| compound | space group | functional | calculated E_g [eV] |
|---|---|---|---|
| Pb4S2SeTe | Cm | MS0 | 0.57 |